{"compound": "CaLa2In9", "space_group": "P4/mmm", "system": "neutral In vacancy (site 4 of 4), 24-atom cell, from the pure elements", "method": "LDA", "remark": "doubtful: it includes the strain energy of another functional's geometry", "energy of formation [eV]": 1.3}
{"compound": "CaFeTeO₆", "space_group": "P312, trigonal", "system": "neutral interstitial oxygen, 27-atom cell, from the pure elements", "method": "LDA", "remark": "doubtful: it includes the strain energy of another functional's geometry", "energy of formation [eV]": 1.8}